crystal & symmetry & system & theory & remark & result \\
\hline
scission of CH$_{3}$NH* into CH$_{2}$NH* and H* on the (011) face of PtSi terminated by Si (axes b < a < c) & - & - & r2SCAN+rVV10//rev-vdW-DF2 & not checked against measurements & reaction energy at infinite separation of the adsorbed species -0.07 eV \\
amorphous Al$_{2}$O$_{3}$ surface with an OH density of 7.2 nm⁻² & - & reaction O-H* + MoCl5 → O-MoCl4* + HCl at a full inhibitor layer of 1,2,4-triazole (bound by triazole + OH* → C2H2N3* + H2O; 2.7 per nm²), cell footprint 1.11 nm², gas pressure set to 10 Pa & transition-state theory on rev-vdW-DF2//r2SCAN+rVV10 & not checked against measurements; one patch of a glass that a learned potential made; the slab has a lower form; with estimated vibrations & base-10 logarithm of the per-site net rate in s⁻¹ at 250 °C, assuming no competing reactions 0.7; base-10 logarithm of the per-site net rate in s⁻¹ at 400 °C, assuming no competing reactions 1.2; base-10 logarithm of the per-site net rate in s⁻¹ at 550 °C, assuming no competing reactions 0.9 \\
ZrO$_{2}$:Pr (Pca2₁, 6.25% cation-site substitution, 1.56% of O sites vacant for charge balance) & - & zero external stress, random alloy modelled by one Zr$_{30}$Pr$_{2}$O$_{63}$ SQS & r2SCAN+rVV10 & not checked against measurements; 4f levels left out & calculated VBM–CBM gap (counting any defect levels) 3.8 eV \\
monoclinic ZrO$_{2}$, space group P21/c, doped with strontium (3.12% of cation sites) and containing 1.56% compensating oxygen vacancies & - & in-plane cell vectors of the polar phase's (111) plane scaled by +2% biaxial strain, own orientation of lowest energy, one special quasi-random Zr$_{31}$SrO$_{63}$ cell & r2SCAN+rVV10 & - & density 5.953 g cm⁻³; effective polar phonon frequency 334 1/cm \\
nitrogen incorporated in place of oxygen in an amorphous In-Ga-O network (In-to-Ga ratio of 1 to 1) & - & on a threefold-coordinated O site with Ga (1.90, 1.92 Å) and In (2.24 Å) neighbors in the pristine host & HISS & a learned potential made the glass; not checked against measurements, and a related check on crystals missed; a single hole may be bound too weakly; one site in one model; may include the glass's own relaxation; includes a lasting rearrangement of the glass & defect correlation energy U_eff -0.24 eV \\
Al(C$_{2}$H$_{5}$)$_{3}$ on Al-terminated θ-CuAl$_{2}$(001) with 8.2 preadsorbed Cl atoms per nm² & - & 1.46 nm² surface supercell & RPBE//rev-vdW-DF2 & a rough estimate, and no saddle & ΔE$_{pen}$ of the molecule through the layer, relative to the free gas-phase molecule 1.35 eV \\
additional O atom in a-Ta$_{2}$N & - & single cell, highest saddle point on the lowest-barrier percolation path, Ta neighbors at 1.95, 2.00 and 2.00 Å, no ZPE correction & RPBE on rescaled r2SCAN geometries & not checked against measurements; for H in metallic glasses such barriers are mostly above the measured ones; a learned potential made the glass & permeation activation energy (per atom, referenced to gas-phase triplet O$_{2}$) -1.64 eV \\
SnO$_{2}$ (P42/mnm) heavily doped with Ce to 1.1×10²¹ cm⁻³ (4.17% substitution of Sn) & - & neutral dopants on a regular lattice, r2SCAN cell of the dopant-free crystal, SOC off & LAK on r2SCAN geometries & not checked against measurements & root-mean-square matrix element for electron scattering by dopants, multiplied by the cell volume, at wavevector transfer 0.65 Å⁻¹ and 1.50 eV from the band edge 19 eV Å³ \\
gaseous IrOI2 & - & name: diiodooxoiridium & B2GP-PLYP-D3(BJ)//ωB97X-D3(BJ) & not checked against measurements; spin-contaminated; probably a little low, as the bonds to iodine come out too short & negative-ion vertical detachment energy 3.12 eV \\
wurtzite aluminum nitride & #186 & Br substitutional on N (Br$_{\mathrm{N}}$), direction-averaged, q = +2, n$_{def}$ = 1e20 cm⁻³, carrier-phonon scattering not included & r2SCAN + T-matrix and Boltzmann transport & this method missed its lab check on dopants that give free carriers; the defect's scattering is probably a little low & lattice thermal conductivity κ$_{L}$ at 200 K 181 W m-1 K-1; lattice thermal conductivity κ$_{L}$ at 400 K 100 W m-1 K-1; lattice thermal conductivity κ$_{L}$ at 600 K 72.9 W m-1 K-1 \\
aq. reaction producing Zr(OH)$_{3}$(NH$_{2}$) + ZrF$_{3}$(OH) from H$_{2}$O + Zr(OH)$_{3}$(NHZrF$_{3}$) & - & 1 M undissociated species in pure water, implicit solvent only & LC-ωPBE-D3(BJ)/SMD//B3LYP-D4 & checked against only a few measurements & reaction free energy at 25 °C -67.5 kJ/mol \\
fluorinated m-HfO$_{2}$($\bar{1}$11) with 18.3 F/nm² & - & etch step *HfF5 + HCl(g) → *HfF5-Cl + H (on 1 F) (HCl splitting its H-Cl bond), surface unit cell of 1.31 nm² & r2SCAN+rVV10 & not checked against measurements; the surface is metastable, as it has a lower form & adsorption energy of the unreacted molecule (negative = exothermic) -0.37 eV \\
•N≡Ga3 center near the interface of HfO$_{2}$ on GaN(0001) & - & interface 2 (HfO$_{2}$ on N-polar GaN(000$\bar{1}$)), 1.2 Å into the GaN & HSE06 & one site in one model; shallow levels aren't counted & lowest-energy charge state with the Fermi level at the GaN valence band edge 0.00 e; stable defect charge state at E$_{F}$ = E$_{C}$ of GaN -1 e \\
free pair of neutral lithium and rhenium atoms & - & lowest electronic state found, unrestricted calculation & scalar-relativistic r2SCAN & - & ⟨S²⟩ value at R = 0.9 Å 1.00; ⟨S²⟩ value at R = 1 Å 1.00; ⟨S²⟩ value at R = 1.1 Å 2.04; ⟨S²⟩ value at R = 1.2 Å 2.07; ⟨S²⟩ value at R = 1.3 Å 2.16; ⟨S²⟩ value at R = 1.4 Å 2.35 \\
CaF2 & Fm-3m & P on Ca's site & HSE06 & - & 0–0 transition energy for hole capture starting from charge state 0 5.77 eV; Franck-Condon shift d$_{FC}$ for capture of a hole by a center of charge 0 2.91 eV; average vibrational quantum for hole capture by a center of charge 0 38 meV; Huang–Rhys factor (lower bound) for hole capture in the 0 charge state 77.0; classical energy barrier for hole capture by multiphonon emission at charge 0 0.70 eV; vertical emission energy for radiative hole capture by the 0 state 2.86 eV \\
gas-phase reaction Al(CH3CH(CH2)CH3)2(CH3O) → Al(CH3CH(CH2)CH3)2 + CH3O & - & - & a collision-limit estimate on CCSD(T)//PBE0-D3(BJ) with Lindemann falloff & not checked against measurements & common logarithm of an upper bound to k in s⁻¹ at 300 °C, N$_{2}$ bath gas at 100 Pa -25.9 \\